cubic Rb2PdH6 (space group Fm-3m), -0.5% equibiaxial strain in (001)
functional: PBEsol
strain energy per atom: 0.073 meV atom⁻¹
average in-plane normal stress (+ tensile, − compressive): -0.133 GPa

trigonal CsHgTlCl6 (space group P312), uniaxially strained by +1% along [11-20]
functional: PBEsol
strain energy per atom: 0.084 meV atom⁻¹
uniaxial normal stress (compression negative): 0.087 GPa

alpha-UCdO4, +4.5% equibiaxial strain in (0001)
functional: MACE-MPA-0+D3(BJ) (machine-learned potential)
strain energy per atom: 28.28 meV atom⁻¹
average in-plane normal stress (+ tensile, − compressive): 7.442 GPa

CuTa2O6 (space group P42/mnm), -1.5% uniaxial strain along [110]
functional: PET-OMat-S (machine-learned potential)
strain energy per atom: 0.610 meV atom⁻¹
uniaxial normal stress (compression negative): -1.515 GPa

orthorhombic La3RuGa (space group Fmmm), +3% shear deformation between [001] and [100]
functional: PET-MAD-S 1.6 (machine-learned potential)
strain energy per atom: 0.891 meV atom⁻¹
shear stress τ: 0.369 GPa

rhombohedral Ca2AuO2Cl (space group R-3m), -1% equibiaxial strain in (0001)
functional: r2SCAN
strain energy per atom: 1.557 meV atom⁻¹
average in-plane normal stress (+ tensile, − compressive): -1.335 GPa

trigonal CdHgSSe (space group P3m1), -2.4% equibiaxial strain in (0001)
functional: r2SCAN
strain energy per atom: 8.932 meV atom⁻¹
average in-plane normal stress (+ tensile, − compressive): -2.091 GPa

face-centered cubic ruthenium metal, +1% equibiaxial strain in (111)
functional: EAM (force field)
strain energy per atom: 7.002 meV atom⁻¹
average in-plane normal stress (+ tensile, − compressive): 7.876 GPa